Computed values

When InGaAl2O6 (R3m, No. 160) is calculated with evGW@r2SCAN, the theoretical bandgap is 4.99 eV.